Calculated properties

PET-OMAD-S (machine-learned potential) gives Tl4SbBi3 (P-43m) (remark: without LO-TO splitting) a highest phonon wavenumber at q = 0 (without LO–TO splitting) of 133 cm⁻¹.
GGA-PBEsol gives BaAu2GeSe4 (I222) (remark: without LO-TO splitting) a highest phonon wavenumber at q = 0 (without LO–TO splitting) of 264 cm⁻¹.